Calculated properties

Crystal, Symmetry, Method, Remark, Result
CaZn3SeTeS2, "Pmm2, no. 25", DFT (LDA), doubtful, direction-averaged hole mass mh (harmonic mean) 0.413 m₀
PbZn3Se3Te, "Pmm2, no. 25", DFT-PBEsol, doubtful, direction-averaged hole mass mh (harmonic mean) 0.275 m₀
K2InCl5, "C2, no. 5", mBEEF, -, direction-averaged hole mass mh (harmonic mean) 4.371 m₀
ordered Ba0.5Ca0.5Ag2S2, "C2/m, no. 12", r2SCAN+D3(BJ), -, direction-averaged hole mass mh (harmonic mean) 0.521 m₀
MgGa2O3Se, "P1, no. 1", DFT-PBEsol, doubtful, direction-averaged hole mass mh (harmonic mean) 1.874 m₀
HfGeN2O, "I4mm, no. 107", HLE17, doubtful: the gap is so narrow that the bands may be inverted, direction-averaged hole mass mh (harmonic mean) 0.694 m₀
MgZn5S3Se3, "P3m1, no. 156", OFR2, -, direction-averaged hole mass mh (harmonic mean) 0.382 m₀
ordered CsK0.25Rb0.75Te, "P-43m, no. 215", DFT-PBEsol, doubtful, direction-averaged hole mass mh (harmonic mean) 1.929 m₀
Mg4SbAs7, P1, WC, doubtful, direction-averaged hole mass mh (harmonic mean) 0.529 m₀
CsKS, "R-3m, no. 166", mBEEF, -, direction-averaged hole mass mh (harmonic mean) 3.780 m₀
PbZnSSe, "P3m1, no. 156", TM, -, direction-averaged hole mass mh (harmonic mean) 0.910 m₀
Sc4NiPt3Sb4, P-43m, DFT (LDA), -, direction-averaged hole mass mh (harmonic mean) 0.283 m₀
NiZnSn2O6, R3, DFT-HSE06, -, direction-averaged hole mass mh (harmonic mean) 2.020 m₀; largest on-site spin moment 1.760 μ_B
In3ScO6, "R-3, no. 148", DFT-r2SCAN, -, direction-averaged hole mass mh (harmonic mean) 2.138 m₀
ScZr2NbO8, I-4, DFT-PBEsol, -, direction-averaged hole mass mh (harmonic mean) 1.745 m₀; single-crystal elastic constant C11 379.9 GPa; single-crystal elastic constant C12 136.4 GPa; single-crystal elastic constant C13 80.75 GPa; single-crystal elastic constant C33 304.0 GPa
CsRbY2Se4, P-6m2, DFT-r2SCAN, -, direction-averaged hole mass mh (harmonic mean) 0.615 m₀
ordered Cs0.5Rb0.5LiSe, "P4mm, no. 99", SG4, -, direction-averaged hole mass mh (harmonic mean) 0.871 m₀; shear modulus (VRH average) 12.71 GPa; polycrystalline Young's modulus (Hill) 31.38 GPa; single-crystal elastic constant C11 42.49 GPa; single-crystal elastic constant C12 9.32 GPa
In5Al2P7, "R3m, no. 160", DFT-r2SCAN, -, direction-averaged hole mass mh (harmonic mean) 0.249 m₀
Sr2K3TlO4, "Cm, no. 8", HLE16, doubtful, direction-averaged hole mass mh (harmonic mean) 4.298 m₀
ordered BiTe0.5S1.5, "P1, no. 1", DFT-r2SCAN, -, "direction-averaged hole mass mh (harmonic mean) 0.543 m₀; shear modulus (VRH average) 7.18 GPa; polycrystalline Young's modulus (Hill) 18.94 GPa; Γ-point frequency of the computational cell's topmost phonon branch 470.8 cm^-1; Poisson's ratio (Hill) 0.319; speed of sound (longitudinal, polycrystalline) 2.166 km s⁻¹"
NaGaSi, "P6_3/mmc, no. 194", TASK, -, direction-averaged hole mass mh (harmonic mean) 0.196 m₀
Mg2ZnCd3Se4Te2, "Cm, no. 8", DFT-r2SCAN, -, direction-averaged hole mass mh (harmonic mean) 0.406 m₀; Γ-point frequency of the computational cell's topmost phonon branch 307.8 cm^-1; mixing enthalpy with respect to P3m1 MgZn2Se2Te and P3m1 MgCd2Se2Te 7.003 meV atom⁻¹
ordered K0.5Li0.5BO2, "I-4, no. 82", SOGGA, -, direction-averaged hole mass mh (harmonic mean) 2.084 m₀; Γ-point frequency of the computational cell's topmost phonon branch 968.8 cm^-1
K5AuO2Te, P4/mmm, DFT-r2SCAN, -, direction-averaged hole mass mh (harmonic mean) 2.067 m₀
Pb3Hf2SnO9, "P3m1, no. 156", DFT-r2SCAN, -, direction-averaged hole mass mh (harmonic mean) 0.952 m₀
Ba4Zn2BiAsSb2, "Pm, no. 6", DFT-r2SCAN, doubtful, direction-averaged hole mass mh (harmonic mean) 0.364 m₀
ZnSb2S, "R3m, no. 160", rVV10, doubtful: the gap is so narrow that the bands may be inverted, direction-averaged hole mass mh (harmonic mean) 0.091 m₀
AgIn2GaF6, "P-3m1, no. 164", DFT (LDA), doubtful, direction-averaged hole mass mh (harmonic mean) 1.378 m₀
HgZn5Te6, "C222, no. 21", DFT-r2SCAN, -, direction-averaged hole mass mh (harmonic mean) 0.200 m₀
LiNa2BiBr6, "R3, no. 146", r2SCAN+D3(BJ)-ATM, -, direction-averaged hole mass mh (harmonic mean) 2.962 m₀
TaRuP, "F-43m, no. 216", LAK, -, direction-averaged hole mass mh (harmonic mean) 0.639 m₀
Rb2K2Na4SeS3, I4mm, r2SCAN+D4, doubtful, direction-averaged hole mass mh (harmonic mean) 1.484 m₀